DFT results

r²SCAN run on orthorhombic distrontium germanide finished: ionisation energy of a hydrogen-like donor = 7.7 meV, effective donor Bohr radius aD = 37.0 Å, effective static dielectric constant seen by a point charge = 24.8